Calculated properties

H⁺ release from aqueous [Hg(CH3N5)(OH)(H2O)2]⁺ to form dissolved [Hg(CH2N5)(OH)(H2O)2], ligand, in any protonation state: 5-aminotetrazolate
functional: ωB97M-V/SMD//B3LYP-D4 with 12 explicit outer waters
remark: this method missed its lab check; the method's mean absolute error on like measurements is 1.6 log units
pKa at 25 °C: 4.4
standard Gibbs energy of reaction at 25 °C: 25.3 kJ/mol